Formula & Case & Theory & Remark & Result \\
\hline
the reaction Ru(CH3)Cp(CO)2* → Ru(CH3)(CO)2* + (Cp)* on Ru(0001) precovered with 1.9 (Cp) per nm² & 1.59 nm² cell & harmonic transition-state theory on RPBE//rev-vdW-DF2 & only an estimate, as no saddle converged; may be too fast, as any rise to the separated fragments isn't counted; the reactant is unbound in this method, so this means little & log10 of the rate constant of the forward reaction in s⁻¹ at 200 °C 2.5; log10 of the rate constant of the forward reaction in s⁻¹ at 300 °C 4.3; log10 of the rate constant of the forward reaction in s⁻¹ at 400 °C 5.6 \\
CH$_3$CH$_2$I(ads) → CH$_3$CHI(ads) + H(ads) on acetylacetonate-covered Mo(110) (2.3 ligands/nm²) & 1.75 nm² cell, acac: acetylacetonate & harmonic transition-state theory on rev-vdW-DF2 & this method missed its lab check on clean surfaces' barriers; the layer has a lower arrangement that the search missed & log10 of the rate constant of the forward reaction in s⁻¹ at 200 °C 3.1; log10 of the rate constant of the forward reaction in s⁻¹ at 300 °C 4.7; log10 of the rate constant of the forward reaction in s⁻¹ at 400 °C 5.8 \\
RhCl(CO)* → RhCl* + CO* on Rh(211) with 5.6 CO/nm² preadsorbed & 1.07 nm² cell & harmonic transition-state theory on RPBE//rev-vdW-DF2 & an adsorbed state may be short-lived; the saddle has no imaginary mode on a rigid slab; the saddle is mainly another motion than the bond's breaking & log10 of the rate constant of the forward reaction in s⁻¹ at 200 °C 10.1; log10 of the rate constant of the forward reaction in s⁻¹ at 300 °C 10.5; log10 of the rate constant of the forward reaction in s⁻¹ at 400 °C 10.7 \\
the reaction HCOOH* → HCOO* + H* on Ir(111) precovered with 1.2 (EtCp) per nm² & 1.61 nm² cell & harmonic transition-state theory on optB88-vdW//rev-vdW-DF2 & the same calculation in rev-vdW-DF2 missed its lab check on clean surfaces' barriers & log10 of the rate constant of the forward reaction in s⁻¹ at 200 °C 12.4; log10 of the rate constant of the forward reaction in s⁻¹ at 300 °C 12.5; log10 of the rate constant of the forward reaction in s⁻¹ at 400 °C 12.6; log10(k$_{rev}$/s⁻¹) at 300 °C, per site at unit coverages 7.3 \\
dissociation of adsorbed SiF$_2$CH$_3$ into adsorbed CH$_3$ and SiF$_2$ on Si/Ti-terminated C54-TiSi$_2$(131) (axis setting a < b < c) & - & harmonic transition-state theory on optB88-vdW//rev-vdW-DF2 & the same calculation in rev-vdW-DF2 missed its lab check on barriers & log10 of the rate constant of the forward reaction in s⁻¹ at 200 °C 6.0; log10 of the rate constant of the forward reaction in s⁻¹ at 300 °C 7.3; log10 of the rate constant of the forward reaction in s⁻¹ at 400 °C 8.2; log10(k$_{rev}$/s⁻¹) at 300 °C, per site at unit coverages 9.5 \\
reaction MoI* → Mo* + I* on Mo/Si-terminated tetragonal MoSi2(110) & - & harmonic transition-state theory on RPBE//rev-vdW-DF2 & - & log10 of the rate constant of the forward reaction in s⁻¹ at 200 °C 5.3; log10 of the rate constant of the forward reaction in s⁻¹ at 300 °C 6.6; log10 of the rate constant of the forward reaction in s⁻¹ at 400 °C 7.5; log10(k$_{rev}$/s⁻¹) at 300 °C, per site at unit coverages 11.5 \\
reaction Al(CH3)2Cl* → Al(CH3)2* + Cl* on Al-terminated θ-CuAl2(001) precovered with 3.8 (Cp) per nm² & 1.83 nm² cell & harmonic transition-state theory on rev-vdW-DF2 & this method missed its lab check on clean surfaces' barriers; the surface itself rearranges; an adsorbed state may be short-lived; the barrier may be far too high, as the path may not begin at the reactant's lowest pose; the layer rearranges into a higher form than its reference, and a lower one may exist; the search may have missed a lower arrangement of the layer; only an estimate, as no saddle converged; may be too fast, as any rise to the separated fragments isn't counted & log10 of the rate constant of the forward reaction in s⁻¹ at 200 °C 0.0; log10 of the rate constant of the forward reaction in s⁻¹ at 300 °C 2.2; log10 of the rate constant of the forward reaction in s⁻¹ at 400 °C 3.7 \\
dissociation of adsorbed SiCl$_4$ into SiCl$_3$* and Cl* on Si-terminated CoSi$_2$(111) bearing 3.4 acetylacetonate per nm² & 1.49 nm² cell, acac: acetylacetonate & harmonic transition-state theory on r2SCAN+rVV10//rev-vdW-DF2 & the same calculation in rev-vdW-DF2 missed its lab check on clean surfaces' barriers; the surface itself rearranges; the layer rearranges into a lower form than its reference; the layer has a lower arrangement that the search missed; the barrier may be too high, as the path starts above the reactants' lowest state; counts from the reactant's rearranged layer; the top may be too high, as its layer is in a higher form than the reactant's; the barrier may be too low, as DFT didn't follow the whole path; may be too fast, as any rise to the separated fragments isn't counted & log10 of the rate constant of the forward reaction in s⁻¹ at 200 °C -11.3; log10 of the rate constant of the forward reaction in s⁻¹ at 300 °C -7.0; log10 of the rate constant of the forward reaction in s⁻¹ at 400 °C -4.0 \\